{"formula": "CrFe3Rh4", "sg": "P4/mmm", "xc": "r2SCAN", "plasma energy [eV]": 2.65, "rms electron group velocity at EF [×10⁵ m/s]": 2.50, "product of electrical resistivity ρ and carrier mean free path λ [×10⁻¹⁶ Ω m²]": 20.9, "charge-current spin polarization Pj [%]": 43}